C6H10O3 in P3_2 by r²SCAN+rVV10 => formation energy per atom -0.42 eV atom⁻¹
CmSiS3 in P2_1/c by r2SCAN meta-GGA => E_above_hull 20 meV atom⁻¹, cohesive energy 4.94 eV atom⁻¹, density ρ 5.58 g/cm³, net magnetisation 7 μB per formula unit, spin-orbit-corrected formation energy per atom -1.466 eV atom⁻¹